Computed values

Q: What does optB88-vdW//r²SCAN+rVV10 give for dicarbonyl(cyclopentadienyl)cobalt adsorbed on a full inhibitor layer of acetylacetone (enol) (bound by Hacac → C5H7O2* + ½ H2; 2.5 per nm²), less one molecule per cell, on clean (0001) facet of Ru (slab cell with a surface area of 1.57 nm²) (remark: not checked against measurements)?
A: The energy of molecular adsorption, with negative values meaning bound is -0.90 eV.

Task: estimate the r²SCAN+rVV10 result for AlCl3 adsorbed on a full inhibitor layer of (dimethylamino)trimethylsilane (bound by SiMe3(NMe2) + H* → SiC3H9* + C2H7N; 0.7 per nm²) on methylated a-SiO2 slab modeling SiOCH, bearing 2.8 Si-CH3 groups and 1.4 OH groups per nm² (slab cell with a surface area of 1.45 nm²) (remark: not checked against measurements; one patch of a glass that a learned potential made; the slab may have a lower form).
Answer: energy of molecular adsorption, with negative values meaning bound -1.21 eV

Q: What does r²SCAN+rVV10 give for bis(ethylcyclopentadienyl)ruthenium adsorbed on a full inhibitor layer of acetylacetone (enol) (bound by Hacac → C5H7O2* + ½ H2; 3.4 per nm²) on clean (100) surface of TiN (slab cell with a surface area of 1.78 nm²) (remark: not checked against measurements; its electronic state is in doubt)?
A: The energy of molecular adsorption, with negative values meaning bound is -0.61 eV.

Task: estimate the r²SCAN+rVV10 result for (cyclopentadienyl)tris(dimethylamido)hafnium adsorbed on a full inhibitor layer of 2,2,6,6-tetramethyl-3,5-heptanedione (enol) (bound by Hthd + OH* → C11H19O2* + H2O; 1.7 per nm²) on OH-terminated amorphous HfO2 (6.7 OH nm⁻²) (slab cell with a surface area of 1.19 nm²) (remark: not checked against measurements; one patch of a glass that a learned potential made).
Answer: energy of molecular adsorption, with negative values meaning bound -0.77 eV

Q: What does ωB97M-V//r²SCAN+rVV10 give for HfCl4 adsorbed on a full inhibitor layer of benzotriazole (bound by benzotriazole + NH2* → C6H4N3* + NH3; 3.4 per nm²) on amorphous Si3N4 with surface densities of 4.3 NH2 and 4.3 NH per nm² (slab cell with a surface area of 1.16 nm²) (remark: not checked against measurements; one patch of a glass that a learned potential made; the slab has a lower form)?
A: The energy of molecular adsorption, with negative values meaning bound is -0.77 eV.

Q: What does optB88-vdW//r²SCAN+rVV10 give for bis(tert-butylimido)bis(dimethylamido)molybdenum adsorbed on a full inhibitor layer of aniline (bound by aniline → C6H6N* + ½ H2; 2.0 per nm²) on clean (110) facet of W (slab cell with a surface area of 1.48 nm²) (remark: not checked against measurements)?
A: The energy of molecular adsorption, with negative values meaning bound is -1.28 eV.